ωB97X-D3(BJ) gives gaseous TiCp(NH2)3⁻ (doublet, anion of: triamido(cyclopentadienyl)titanium) a ∠(N–Ti–N)_max of 109 °.